lanthanum-doped wurtzite Al0.75Sc0.25N (16.7% of cation sites) ((0001) film, εxx = εyy = 0%, single SQS cell (Al28Sc12La8N48)) was studied in r2SCAN+rVV10 (remark: not checked against measurements), where its a equals 3.364 Å and its c-axis lattice constant equals 5.207 Å.

Within transition-state theory on r2SCAN+rVV10, the reaction Hf(NMe2)4 → Hf(NMe2)3* + NMe2* (Hf(NMe2)4 = tetrakis(dimethylamido)hafnium) at a full inhibitor layer of 1,3-dimethylimidazol-2-ylidene (bound by IMe → C5H7N2* + ½ H2; 3.4 per nm²) on clean copper (111) surface (lateral cell area 1.48 nm², under 10 Pa of gas) (remark: not checked against measurements; from a constrained structure, not a true saddle; the inhibitors move aside, over an unknown barrier; with estimated vibrations) is found to have a log10(ν / s⁻¹) of the reaction out of the adsorbed state at 250 °C of 9.9 and a log10 of the first-order rate constant for reaction of the adsorbed species, in s⁻¹, at 250 °C of -26.0.

gaseous SnMe2(NH2) (name: amidodimethyltin) was studied in binary-encounter-Bethe (BEB) theory on Hartree-Fock orbitals with an ωB97M-V threshold (remark: not checked against measurements), where its total electron-impact ionization cross section Q_ion(50 eV) equals 12.4 Å², its total electron-impact ionization cross section Q_ion(70 eV) equals 12.8 Å², its total electron-impact ionization cross section Q_ion(100 eV) equals 12.2 Å², its total electron-impact ionization cross section Q_ion(200 eV) equals 9.37 Å², its total electron-impact ionization cross section Q_ion(500 eV) equals 5.36 Å² and its total electron-impact ionization cross section Q_ion(1000 eV) equals 3.22 Å².

Within PBEsol ΔSCF on r2SCAN geometries, F(O)-V(O) in bixbyite diindium trioxide (Ia-3, No. 206) (charge +1, atom: O with 4 In at 2.13 to 2.27 Å, 2.7 Å from the defect) (remark: such values missed their lab check; less sure, as charge may have moved towards the hole) is found to have an O 1s core-electron binding energy shift (ΔCEBE) relative to the pristine lattice of 0.54 eV.

A full inhibitor layer of butylamine (bound by BuNH2 → C4H11N*) on NH2/NH-terminated amorphous Si3N4 (4.3 NH2/nm², 4.3 NH/nm²) (A = 1.16 nm², θ = 1.7 molecules nm⁻²) was studied in HSE06-D3(BJ)//r2SCAN+rVV10 (remark: r2SCAN+rVV10 missed its lab check on layers' densities and losses; another form might fill its gaps; one patch of a glass that a learned potential made; sensitive to the site; the slab has a lower form), where its mean energy of reaction per molecule equals -0.80 eV and its ΔE_rxn for re-adsorbing the most weakly bound molecule equals -0.67 eV.

Within HISS, F_O in amorphous In-Ga-Zn-O (In:Ga:Zn = 1:3:2) (3-fold O site, pre-defect distances 1.82/1.88 Å to Ga and 1.94 Å to Zn) (remark: a learned potential made the glass; not checked against measurements; one site in one model; the ion has left its site, so it's more like an interstitial near a neutral vacancy) is found to have a (+/-) charge transition level below the CBM of -0.06 eV.

a rutile TiO2 supercell (8 formula units) containing 1 interstitial H plus 1 Al substituting for Ti (most stable configuration found, (110)-oriented film coherently strained on RuO2, P1 symmetry, axes of the ideal rutile cell with a ≤ b, monodomain, 0 K, fixed strain) was studied in LDA (remark: the same calculation in r2SCAN+rVV10 missed its lab check; the cell is polar, so this may be a frozen ferroelectric's response; undoped rutile TiO2 comes out much too soft), where its large-signal out-of-plane permittivity over ±1 MV/cm equals 134, its out-of-plane induced polarization at 1 MV/cm (stiffer sense) equals 9.05 μC cm⁻² and its out-of-plane energy storage density at 1 MV/cm (stiffer polarity) equals 4.33 J/cm³.

Within scalar-relativistic r2SCAN, an isolated Cd⁰–Bi⁰ atom pair (lowest state found, V(r)/(Z_1Z_2e²/4πε_0r)) (remark: not checked against measurements; lacks spin-orbit coupling, which matters here) is found to have a Coulomb screening factor for atoms 1.2 Å apart of 0.00306, a Coulomb screening factor for atoms 1.3 Å apart of 0.00216, a Coulomb screening factor for atoms 1.4 Å apart of 0.00152, a Coulomb screening factor for atoms 1.5 Å apart of 0.00107, a Coulomb screening factor for atoms 1.6 Å apart of 0.000750 and a Coulomb screening factor for atoms 1.8 Å apart of 0.000366.